Simulation summary

With PBEsol+D3, we obtain for GaAuCa2 in Amm2 an average DOS within approximately ±0.2 eV of the Fermi level of 0.796 states/eV per atom and an average band velocity magnitude at EF of 4.307 10⁵ m/s.
With BEEF-vdW, we obtain for the (100) surface of Ir3Rh in I4/mmm (5.7 Å film) (remark: doubtful) an average DOS within approximately ±0.2 eV of the Fermi level of 1.369 states/eV per atom.
Calculations on the (010) face of Al3ZnSr2 in Cm (4.7 Å thick layer) with DFT-PBEsol yield an average DOS within approximately ±0.2 eV of the Fermi level of 0.950 states/eV per atom.
Calculations on MnAgO2 in C2/m with PBEsol+SOC (remark: not the ground state) yield an average DOS within approximately ±0.2 eV of the Fermi level of 0.075 states/eV per atom, a largest on-site spin moment of 3.612 μ_B and a max. abs. orbital moment on a single atom of 0.019 μ_B.